Task: estimate the harmonic transition-state theory on optB88-vdW//rev-vdW-DF2 result for the reaction Ir(C2H4)2(Cp)* → Ir(C2H4)2* + (Cp)* on Ir(211) (remark: the same calculation in rev-vdW-DF2 missed its lab check on barriers; it probably has a faster way to split; DFT didn't follow the whole path).
Answer: log10 of the forward rate constant in s⁻¹ at 200 °C 8.1, log10 of the forward rate constant in s⁻¹ at 300 °C 9.0, log10 of the forward rate constant in s⁻¹ at 400 °C 9.7, lg(k_rev/s⁻¹) at 300 °C, site-normalised, unit coverages -10.2 and log10 γ at 300 °C, γ = reaction probability per gas-surface collision 0.0

Task: estimate the harmonic transition-state theory on rev-vdW-DF2 result for the reaction Pt(MeCp)(CH3)3* → Pt(cyclo[C(CH2)CHCHCHCH])(CH3)3* + H* on Si-terminated PtSi(011) (axes b < a < c) (remark: this method missed its lab check on barriers).
Answer: log10 of the forward rate constant in s⁻¹ at 200 °C 5.3, log10 of the forward rate constant in s⁻¹ at 300 °C 6.6, log10 of the forward rate constant in s⁻¹ at 400 °C 7.5 and log10 γ at 300 °C, γ = reaction probability per gas-surface collision -3.2

Q: What does harmonic transition-state theory on RPBE//rev-vdW-DF2 give for MoOCl4(ads) → MoCl4(ads) + O(ads) on Si-terminated Mo3Si(110)?
A: The log10 of the forward rate constant in s⁻¹ at 200 °C is 8.3, the log10 of the forward rate constant in s⁻¹ at 300 °C is 9.2, the log10 of the forward rate constant in s⁻¹ at 400 °C is 9.7, the lg(k_rev/s⁻¹) at 300 °C, site-normalised, unit coverages is 8.3 and the log10 γ at 300 °C, γ = reaction probability per gas-surface collision is 0.0.

Q: What does harmonic transition-state theory on rev-vdW-DF2 give for the reaction CH3C(CH)OH* → CH2C(CH)OH* + H* on Ni(111) (remark: this method missed its lab check on barriers)?
A: The log10 of the forward rate constant in s⁻¹ at 200 °C is 6.9, the log10 of the forward rate constant in s⁻¹ at 300 °C is 7.8, the log10 of the forward rate constant in s⁻¹ at 400 °C is 8.5 and the lg(k_rev/s⁻¹) at 300 °C, site-normalised, unit coverages is 6.3.

Task: estimate the harmonic transition-state theory on rev-vdW-DF2 result for the dissociation of adsorbed SiFI into adsorbed SiF and adsorbed I on the Ru/Si-terminated (110) surface of CsCl-type RuSi (remark: this method missed its lab check on barriers).
Answer: log10 of the forward rate constant in s⁻¹ at 200 °C 11.6, log10 of the forward rate constant in s⁻¹ at 300 °C 11.7, log10 of the forward rate constant in s⁻¹ at 400 °C 11.8 and lg(k_rev/s⁻¹) at 300 °C, site-normalised, unit coverages 8.1

Q: What does harmonic transition-state theory on r²SCAN+rVV10//rev-vdW-DF2 give for the reaction Ru(CO)* → Ru* + CO* on Ru(0001) precovered with 9.8 CO per nm² (A = 1.02 nm²) (remark: the same calculation in rev-vdW-DF2 missed its lab check on clean surfaces' barriers; an adsorbed state may be short-lived; only an estimate, as no saddle converged; may be too fast, as any rise to the separated fragments isn't counted)?
A: The log10 of the forward rate constant in s⁻¹ at 200 °C is 10.9, the log10 of the forward rate constant in s⁻¹ at 300 °C is 11.2 and the log10 of the forward rate constant in s⁻¹ at 400 °C is 11.5.

Q: What does harmonic transition-state theory on r²SCAN+rVV10//rev-vdW-DF2 give for the reaction SiH3Cl* → SiH3* + Cl* on Si/Ti-terminated Ti5Si3(0001) (remark: the same calculation in rev-vdW-DF2 missed its lab check on barriers; run without spin, with rev-vdW-DF2's change with spin added; the program warned about an electronic state; an earlier saddle may be higher; it probably has a faster way to split; no saddle, and the path may rise further)?
A: The log10 of the forward rate constant in s⁻¹ at 200 °C is 12.2, the log10 of the forward rate constant in s⁻¹ at 300 °C is 12.3, the log10 of the forward rate constant in s⁻¹ at 400 °C is 12.4, the lg(k_rev/s⁻¹) at 300 °C, site-normalised, unit coverages is -1.1 and the log10 γ at 300 °C, γ = reaction probability per gas-surface collision is 0.0.

Task: estimate the harmonic transition-state theory on optB88-vdW//rev-vdW-DF2 result for the reaction cyclo[CH2CH2CH2CH2CHCH]* → cyclo[CH2CH2CH2CHCHCH]* + H* on Co(0001) (remark: the same calculation in rev-vdW-DF2 missed its lab check on barriers).
Answer: log10 of the forward rate constant in s⁻¹ at 200 °C 10.9, log10 of the forward rate constant in s⁻¹ at 300 °C 11.2, log10 of the forward rate constant in s⁻¹ at 400 °C 11.5, lg(k_rev/s⁻¹) at 300 °C, site-normalised, unit coverages 8.0 and log10 γ at 300 °C, γ = reaction probability per gas-surface collision 0.0

Q: What does harmonic transition-state theory on optB88-vdW//rev-vdW-DF2 give for N(CH3)3* → CH3N(CH2)CH3* + H* on the Al-terminated θ-CuAl2(001) surface (remark: the same calculation in rev-vdW-DF2 missed its lab check on barriers)?
A: The log10 of the forward rate constant in s⁻¹ at 200 °C is -1.7, the log10 of the forward rate constant in s⁻¹ at 300 °C is 0.8, the log10 of the forward rate constant in s⁻¹ at 400 °C is 2.6, the lg(k_rev/s⁻¹) at 300 °C, site-normalised, unit coverages is 1.0 and the log10 γ at 300 °C, γ = reaction probability per gas-surface collision is -7.5.

Q: What does harmonic transition-state theory on r²SCAN+rVV10//rev-vdW-DF2 give for the process MoO2(NH2)Br(a) → MoO2(HBr)(NH)(a) on a β-Mo2N(001) slab terminated by Mo/N (remark: the same calculation in rev-vdW-DF2 missed its lab check on barriers; the program warned about an electronic state; only an estimate, as no saddle converged)?
A: The log10 of the forward rate constant in s⁻¹ at 200 °C is -15.3, the log10 of the forward rate constant in s⁻¹ at 300 °C is -10.0, the log10 of the forward rate constant in s⁻¹ at 400 °C is -6.2 and the log10 k_b(300 °C) in s⁻¹, backward reaction is 13.1.

Task: estimate the harmonic transition-state theory on r²SCAN+rVV10//rev-vdW-DF2 result for the dissociation of CH3Cl* into CH3* and Cl* on the Si-terminated HfSi(210) surface (lattice parameters b < c < a) (remark: the same calculation in rev-vdW-DF2 missed its lab check on barriers).
Answer: log10 of the forward rate constant in s⁻¹ at 200 °C 5.7, log10 of the forward rate constant in s⁻¹ at 300 °C 7.0, log10 of the forward rate constant in s⁻¹ at 400 °C 7.9, lg(k_rev/s⁻¹) at 300 °C, site-normalised, unit coverages -5.1 and log10 γ at 300 °C, γ = reaction probability per gas-surface collision -1.2

Q: What does harmonic transition-state theory on RPBE//rev-vdW-DF2 give for CH3CH(CH2)CH3 ligand loss from Al(CH3CH(CH2)CH3)F* to give AlF* and CH3CH(CH2)CH3* on the Al-terminated γ-TiAl(110) surface?
A: The log10 of the forward rate constant in s⁻¹ at 200 °C is 6.9, the log10 of the forward rate constant in s⁻¹ at 300 °C is 7.9, the log10 of the forward rate constant in s⁻¹ at 400 °C is 8.6 and the lg(k_rev/s⁻¹) at 300 °C, site-normalised, unit coverages is 11.2.

Q: What does harmonic transition-state theory on RPBE//rev-vdW-DF2 give for the reaction MoHCp2* → MoH(Cp)* + (Cp)* on Mo(321)?
A: The log10 of the forward rate constant in s⁻¹ at 200 °C is 11.1, the log10 of the forward rate constant in s⁻¹ at 300 °C is 11.4, the log10 of the forward rate constant in s⁻¹ at 400 °C is 11.7 and the lg(k_rev/s⁻¹) at 300 °C, site-normalised, unit coverages is 4.0.

Q: What does harmonic transition-state theory on rev-vdW-DF2 give for the reaction Ti(NH)I2* + H* → Ti(NH)I* + HI* on N/Ti-terminated TiN(100) (remark: this method missed its lab check on barriers; only an estimate, as no saddle converged)?
A: The log10 k_fwd (s⁻¹ per site, unit coverages) at 200 °C is -8.1, the log10 k_fwd (s⁻¹ per site, unit coverages) at 300 °C is -4.3, the log10 k_fwd (s⁻¹ per site, unit coverages) at 400 °C is -1.7 and the lg(k_rev/s⁻¹) at 300 °C, site-normalised, unit coverages is 12.9.

Task: estimate the harmonic transition-state theory on r²SCAN+rVV10//rev-vdW-DF2 result for the reaction Ni(CH3C(O)CC(CH3)O)(acac)* → Ni(acac)* + CH3C(O)CC(CH3)O* on Al/Ni-terminated NiAl(110) (acac: acetylacetonate) (remark: the same calculation in rev-vdW-DF2 missed its lab check on barriers; no saddle was found on the path).
Answer: log10 of the forward rate constant in s⁻¹ at 200 °C 10.4, log10 of the forward rate constant in s⁻¹ at 300 °C 11.0, log10 of the forward rate constant in s⁻¹ at 400 °C 11.4 and lg(k_rev/s⁻¹) at 300 °C, site-normalised, unit coverages 11.0

Q: What does harmonic transition-state theory on rev-vdW-DF2 give for NbI* + * → Nb* + I* on Si-terminated NbSi2(10-12), with * a surface site (remark: this method missed its lab check on barriers)?
A: The log10 of the forward rate constant in s⁻¹ at 200 °C is 4.1, the log10 of the forward rate constant in s⁻¹ at 300 °C is 5.5 and the log10 of the forward rate constant in s⁻¹ at 400 °C is 6.5.